DFT results

| compound | system | functional | ⁶⁹Ga quadrupole coupling constant [MHz] | η_EFG | site spin magnetisation (Voronoi-cell integration) [electrons] | s-orbital spin population in the atom's PAW sphere [electrons] | l = 1 component of the spin population in the atom's PAW sphere [electrons] | N_d↑ − N_d↓ in the atom's PAW sphere [electrons] |
|---|---|---|---|---|---|---|---|---|
| wurtzite gallium nitride | gallium-site manganese complexed with gallium-site aluminum, charge -1, spin 5/2, about C1 symmetry, nucleus: Ga with 4 N at 1.90 to 1.96 Å, 3.2 Å from the atom with the most spin, mean of 2 alike | HSE06 | -13.0 | 0.25 | 0.010 | 0.002 | 0.003 | 0.003 |